First-principles data

Formula & Space group & Functional & Remark & Mean electronic dielectric constant ε$_∞$ & n$_∞$ (orientational average) \\
\hline
cubic RhVGe & F-43m & PBEsol & doubtful & 32.20 & 5.674 \\